Simulation summary

| formula | symmetry | method | formation energy per atom [eV/atom] |
|---|---|---|---|
| AlIn$_3$P$_4$ | P$\bar{4}$3m | HSE06 hybrid DFT | -0.43 |